Computed values

| Crystal | Symmetry | Case | Theory | Remark | Result |
|---|---|---|---|---|---|
| AlInO3 | Pnma | (100) surface, thickness t = 7.9 Å | GGA-PBEsol | - | E_vac − E_CBM 5.1 eV |
| SnPtS | Pca21 | (100) surface, thickness t = 15.3 Å | r2SCAN+SOC | doubtful: it includes the strain energy of another functional's geometry | specific surface energy 1.2 J/m2 |
| Al2PdPt2MnTi2 | P-4m2 | neutral Al(Ti) defect, 32-site supercell, all Δμ = 0 relative to the elemental phases | HSE | doubtful: it includes the strain energy of another functional's geometry | E_form 0.2 eV |
| AlAgSe2 | P42/m | (101) surface, thickness t = 4.3 Å | GGA-PBEsol | - | E_vac − E_CBM 3.5 eV |
| MoNb5Ti2 | I4/mmm | (100) surface, thickness t = 6.8 Å | rev-vdW-DF2 | - | work function Φ 4.9 eV |
| BaCF | C2/m | (010) surface, thickness t = 6.5 Å | PBEsol+D3 | - | E_vac − E_CBM 0.4 eV |
| GdInO3 | P63cm | Ag substituting for In, 1 in 6 | GGA-PBEsol | - | ΔE_sub 4.2 eV |
| ordered Ta1.5Nb0.5WRu | Pmm2 | neutral Nb(W) defect, 32-site supercell | r2SCAN+SOC | - | average DOS within approximately ±0.4 eV of the Fermi level 0.493 states/eV per atom |
| Al2Pd5Y | I4/mmm | (100) surface, thickness t = 10.2 Å | rev-vdW-DF2 | - | average DOS within approximately ±0.2 eV of the Fermi level 0.422 states/eV per atom |
| Au3Al3Se5S | Cm | - | GGA-PBEsol | - | ΔEf -0.5 eV/atom |
| SnPdS | P213 | - | PET-OMAD-S (machine-learned potential) | - | longitudinal acoustic velocity (polycrystalline average) 4.594 km s⁻¹; aggregate shear-wave velocity VS 2.296 km s⁻¹; elastic-constant Debye temperature TD 287.6 K |
| Mg3HgTeSe3 | R3m | - | GGA-PBEsol | - | effective mass of electrons 0.13 m_e |
| Pt2TaS2Se4 | Cm | neutral V(Pt) defect (next to 1 S and 5 Se), 27-site supercell, all Δμ = 0 relative to the elemental phases | rVV10 | - | E_form 1.5 eV |
| BaSrW2O8 | I-4m2 | (100) surface, 3.9 Å film | HISS+SOC | doubtful: it includes the strain energy of another functional's geometry | specific surface energy 0.3 J/m2 |
| TaSnS3Se | P3m1 | neutral S vacancy (site 2 of 3), 24-atom cell, from the pure elements | HSE06+D3(BJ) | doubtful: it includes the strain energy of another functional's geometry | E_form 2.3 eV |
| Si4C | I41/amd | - | r²SCAN | - | average DOS within approximately ±0.4 eV of the Fermi level 0.081 states/eV per atom |
| Al2In3NP4 | Cm | - | r2SCAN-L | - | effective mass of electrons 0.12 m_e |
| CuZr2Si4 | Cmcm | (001) surface, thickness t = 9.2 Å | LDA | - | work function Φ 4.7 eV |
| GaSi3C3N | Pm | neutral V(Ga) defect, 32-site supercell | r2SCAN+rVV10 | - | net μ_spin per cell 2.959 μB; largest on-site spin moment 0.412 μB |
| Ag5IrCa6 | Cmmm | - | GGA-PBEsol | - | volume per atom 23 Å3/atom |
| W2P3 | C2/m | S(P) defect (site 1 of 3), on 1 of 18 sublattice sites | SOGGA11 | - | average DOS within approximately ±0.4 eV of the Fermi level 0.357 states/eV per atom |
| NiCu3Te4 | P-43m | - | HSE | doubtful: the k-mesh, or the interpolation on it, may be too coarse | elastic stiffness constant C11 38.38 GPa; elastic stiffness constant C12 18.42 GPa; elastic stiffness constant C44 -97.93 GPa |
| delafossite CuLaO2 | - | Be(Cu) defect, x_Be = 25% | HSE | doubtful: the moment doesn't fit the electron count, so bands are partly filled on this k-mesh | calculated width of the largest electronic gap close to EF 3.362 eV; calculated energy of the lowest unoccupied state relative to the highest occupied state 0.000 eV; net μ_spin per cell 0.752 μB; largest on-site spin moment 0.028 μB |
| PdAg2O2 | Immm | (010) surface, thickness t = 6.7 Å | LAK | doubtful: it includes the strain energy of another functional's geometry | specific surface energy 0.8 J/m2 |